Simulation summary

DFT-PBEsol run on (101)-oriented alpha-cristobalite SiO₂ with 4.9 Q3 Si-OH surface sites per nm², band of the Si-O stretch of O bonded to Si and Y (the lower in wavenumber of 2 such; one mode per cell) at the reacting site after the step Y-O-H* + HfCl4 → Y-O-HfCl3* + HCl (earlier: YCp3 binds at O-H and loses Cp as CpH, then H2O replaces the grafted group's Cp with OH, releasing CpH (twice)), cell area 1.6 nm² (remark: not checked against measurements; another conformer than in r2SCAN+rVV10; one OH had gained or lost an atom beforehand, which the equation doesn't show; the product may have lower forms) finished: IR intensity per cell with the field normal to the surface = 0.5 km/mol